DFT results

Ru(0001) slab with H adatoms in threefold fcc sites at full monolayer coverage, surface Ru atom (bonded to 3 H and 9 Ru, and to Si of the adsorbate; 0.3 Å above the adsorbate-free surface's top heavy atom; one of 2 alike) beside reacted SiH2(NHtBu)2 (turned into C8H23N2Si (with H from the slab, on Ru)), adsorption density 0.63 nm⁻² by r²SCAN ΔSCF on r²SCAN+rVV10 geometries (remark: its lab check passed, but had no case like this; other products may be lower) -> Ru 3d5/2 BE (vs. E$_{F}$, one-point calibration to experiment) 280.01 eV, E$_{B}$(Ru 3d5/2) − E$_{B}$(substrate Ru 3d5/2) 0.02 eV, initial-state component of the Ru 3d5/2 binding energy shift with respect to the substrate line -0.11 eV, Ru 3d5/2 XPS shift due to final-state effects, measured from the substrate's own peak 0.13 eV